LaAgZn2Al (Imm2, No. 44) was studied in r2SCAN, where its elastic constant C11 equals 131 GPa, its elastic constant C12 equals 31.5 GPa, its elastic constant C13 equals 63.7 GPa, its elastic constant C22 equals 136 GPa, its elastic constant C23 equals 67.8 GPa and its elastic constant C33 equals 98.6 GPa.

Within r2SCAN, FeCo3Si4 (R3, No. 146) is found to have a number of 3d electrons per iron atom in filled states of 7.1, a centre of gravity of the occupied Fe 3d states with respect to the Fermi energy of -2.18 eV, a number of 3d electrons per cobalt atom in filled states of 8.0, a centre of gravity of the occupied Co 3d states with respect to the Fermi energy of -2.49 eV, a number of 3p electrons per silicon atom in filled states of 2.8 and a centre of gravity of the occupied Si 3p states with respect to the Fermi energy of -5.44 eV.

Within r2SCAN+rVV10, Ba2InZrS5 (Cmc2_1, No. 36) is found to have a logarithmic derivative of the magnetic moment with respect to volume of 0.53 and a bulk modulus of elasticity of 45.9 GPa.

Within r2SCAN+rVV10, C24H32N6O2S4 (P-1) is found to have an electric field gradient V_zz at O of -13.0 ×10²¹ V/m², an asymmetry parameter of the electric field gradient at O of 0.50, a modulus of the oxygen nuclear quadrupole coupling e²Qq/h of 8.04 MHz and a maximum oxygen nuclear quadrupole resonance (NQR) frequency of 2.31 MHz.

Within r2SCAN, IrO2F (Cc, No. 9) is found to have a g(E_F) of 0.14 per eV per atom.

Within r2SCAN, BaMnAsF (P4/nmm) is found to have an electric field gradient V_zz at F of 0.83 ×10²¹ V/m² and an asymmetry parameter of the electric field gradient at F of 0.00.

Ni5GaBi (P4/mmm, No. 123) was studied in r2SCAN, where its hyperbolic bandwidth equals 0.00 eV and its average imaginary part of the interband relative permittivity (800–2500 nm) equals 66.

Within r2SCAN with spin–orbit coupling, Cs2KAgO2 (Pnnm) is found to have a spin splitting of the valence band of 0.00 meV, a valence-band spin-splitting coefficient α of 0.00 eV Å, a conduction-band spin splitting of 0.00 meV and a spin-splitting strength α in the conduction band of 0.00 eV Å.

V8Mo3 (C2/m, No. 12) was studied in r2SCAN, where its real part of the dielectric function at 633 nm equals -1.6 and its imaginary dielectric function ε_2(633 nm) equals 28.

Within r2SCAN, LaNi3 (R-3m, No. 166) is found to have a ΔE_f of -0.26 eV atom⁻¹. Measurements on LaNi3 (R-3m) find a formation enthalpy of -84.1 kJ/mol.

Y5Co2Bi (I4/mcm) was studied in r2SCAN, where its largest local spin moment inside an integration sphere equals 1.29 μB and its stabilization energy of the best altermagnetic state over the best competing magnetic state equals -25 meV per magnetic atom.

Within r2SCAN, CrMn3Ni12 (P4/mmm, No. 123) is found to have an electric field gradient V_zz at Cr of 1.75 ×10²¹ V/m², an asymmetry parameter of the electric field gradient at Cr of 0.00, a modulus of the chromium nuclear quadrupole coupling e²Qq/h of 6.34 MHz and a maximum chromium nuclear quadrupole resonance (NQR) frequency of 3.17 MHz.

Within r2SCAN, SrY2Pd3 (P4/mmm) is found to have a hyperbolic bandwidth of 0.00 eV and an average imaginary part of the interband relative permittivity (800–2500 nm) of 15.

Within r2SCAN, Ba2Zn2In (Cmmm) is found to have an interband contribution to ε_2 at 3 eV of 5.7 and an interband contribution to ε_2 at 5 eV of 3.3.

Y3Ru3InGa8 (Pm-3m) was studied in r2SCAN, where its unscreened Drude plasma energy equals 3.38 eV, its energy of the lowest plasmon mode equals 15.18 eV, its fraction of incident sunlight absorbed by an opaque specimen equals 46 %, its visible light transmittance of a 10 nm film equals 20 % and its average imaginary part of the interband relative permittivity (800–2500 nm) equals 23.

LiMnP3O9 (P212121) was studied in r2SCAN+U, where its m_h* (∥ a) equals 14 mₑ and its c-axis hole effective mass equals 42 mₑ.

Within r2SCAN+rVV10, Cs2PoI4 (I4/mmm) is found to have an electron effective mass of 0.57 mₑ.

Within r2SCAN, CoNiIr2 (C2/m, No. 12) is found to have a ΔE_f of 0.02 eV atom⁻¹.

Li2AgPuCl6 (R3, No. 146) was studied in r2SCAN, where its magnetization M equals 0.50 μ_B/atom.

Within r2SCAN, Ta2Mn3Ir (R-3m, No. 166) is found to have a compression modulus of 177 GPa.

Na3La2CeS6 (C2/m, No. 12) was studied in r2SCAN+rVV10, where its electric field gradient V_zz at La equals 4.98 ×10²¹ V/m², its asymmetry parameter of the electric field gradient at La equals 0.02, its modulus of the lanthanum nuclear quadrupole coupling e²Qq/h equals 24.8 MHz and its maximum lanthanum nuclear quadrupole resonance (NQR) frequency equals 5.32 MHz.

Co5(P2O7)4 (P-1, No. 2) was studied in HSE06, where its highest Co on-site moment magnitude within atom-centered spheres equals 3.06 μB and its highest O on-site moment magnitude within atom-centered spheres equals 0.17 μB.

MgNbO3F (C2/m, No. 12) was studied in r2SCAN, where its ratio of bulk to shear moduli (K/G) equals 2.80, its longitudinal speed of sound equals 6.78 km/s, its transverse sound velocity equals 3.33 km/s, its average acoustic velocity equals 3.74 km/s, its Debye temperature equals 472 K and its κ_ph,min equals 1.3 W/mK.

Within r2SCAN+rVV10, Tl3ThCl7 (Cm, No. 8) is found to have a number of 6s electrons per thallium atom in filled states of 1.9, an occupied Tl 6s band centre relative to the VBM of -2.81 eV, a number of 6p electrons per thallium atom in filled states of 0.7, a number of 6d electrons per thorium atom in filled states of 2.0, a number of 5f electrons per thorium atom in filled states of 0.6 and an occupied Th 5f band centre relative to the VBM of -1.51 eV.